With r2SCAN, we obtain for MgCdGa4S8 (space group P-4) a nearest neighbours (Ga–S) of 2.28 Å, a nearest neighbours (Mg–S) of 2.47 Å and a nearest neighbours (Cd–S) of 2.54 Å.
Calculations on VMnMgO4 (space group C2221) with r²SCAN+U yield a hole mass (along c) of 34 m_e and a hole mass (along b) of 38 m_e.
With r2SCAN, we obtain for CaRuAs2 (space group P4/nmm) an absorption of a small sphere in water (400 to 700 nm) of 19 μm²/μm³ and an absorption of a small sphere in water (700 to 1350 nm) of 4.9 μm²/μm³.
With r2SCAN, we obtain for Al2ZnPt2PdZr3 (space group Amm2) a mean Bader charge (Zr) of 1.72 e, a mean Bader charge (Pd) of -2.49 e, a mean Bader charge (Pt) of -2.67 e, a mean Bader charge (Zn) of -0.14 e and a mean Bader charge (Al) of 1.41 e.
Calculations on AuCs4SF (space group I4mm) with r²SCAN+rVV10 yield an electrons per atom (filled shells, F 2p) of 5.9 and a band centre from the valence band top (filled shells, F 2p) of -3.74 eV.
With r2SCAN, we obtain for PdIr2Sc3 (space group P4/mmm) a mean Bader basin volume (Sc) of 9.9 Å³, a mean Bader basin volume (Ir) of 24.4 Å³ and a mean Bader basin volume (Pd) of 23.4 Å³.
Calculations on MnLi4Si2O7 (space group Cc) with r²SCAN+U yield an effective density of valence states at 300 K of 5.4e+20 per cm³, a distance to the next valence band of its spin of 0.00 eV and a distance to the valence top of the other spin of 0.91 eV.
With r2SCAN, we obtain for GaTi3C (space group Cmmm) a mean Bader basin volume (Ti) of 11.4 Å³, a mean Bader basin volume (Ga) of 24.4 Å³ and a mean Bader basin volume (C) of 13.3 Å³.
Calculations on Y2Cu3AlGe4 (space group P-4m2) with r2SCAN yield a states at the Fermi level per eV per atom of its element (Y 4d) of 0.19, a states at the Fermi level per eV per atom of its element (Cu 3d) of 0.043, a states at the Fermi level per eV per atom of its element (Al 3p) of 0.034, a states at the Fermi level per eV per atom of its element (Ge 4s) of 0.020 and a states at the Fermi level per eV per atom of its element (Ge 4p) of 0.11.
With r2SCAN, we obtain for Al2PdIr (space group P4/mmm) a quadrupole coupling size (Al) of 4.76 MHz and a highest NQR line (Al) of 1.26 MHz.
With r2SCAN, we obtain for Hf4CuAg (space group P4/mmm) an interband ε2 (0.5 eV) of 61, an interband ε2 (0.75 eV) of 43, an interband ε2 (1 eV) of 36, an interband ε2 (1.25 eV) of 27, an interband ε2 (1.5 eV) of 25 and an interband ε2 (2 eV) of 18.
With r2SCAN, we obtain for RbPN2 (space group C2/c) an energy above hull of 27 meV/atom, a cohesive energy of 4.09 eV/atom and a density of 3.37 g/cm³.
Calculations on AuNa3O3 (space group P42/mnm) with r2SCAN yield an energy above hull of 0.0 meV/atom, a cohesive energy of 3.37 eV/atom, a density of 5.28 g/cm³ and a formation energy with spin-orbit coupling of -1.221 eV/atom. Measurements on it find a density of 5.2 g/cm³.
With r²SCAN shifted to the HSE06 gap, we obtain for AlKP2S7 (space group C2) a refractive index at 589 nm (nearly perpendicular to the ab plane) of 2.16, a refractive index at 589 nm (along b) of 2.28 and a refractive index at 589 nm (at 4° from a) of 2.34.
With r2SCAN, we obtain for potassium silver carbonate (KAgCO3) (space group Ibca) a field gradient Vzz (C) of 2.77 ×10²¹ V/m² and a field gradient's asymmetry (C) of 0.31.
With r²SCAN+U, we obtain for EuCuSe2O6 (space group C2/c) a site moments (Eu) of 6.40 μB and a site moments (Cu) of -0.39 μB.